Computed values

compound & symmetry & case & theory & result \\
\hline
triclinic Zr$_3$CN$_2$ & #2 & B$_{C}$, site fraction 1/4 & DFT-PBE & substitutional energy 0.9 eV \\
orthorhombic hafnium platinum germanide (HfPtGe$_2$) & #31 & (100) facet, 5.8-Å-thick slab & DFT-PBE & electron work function 4.3 eV \\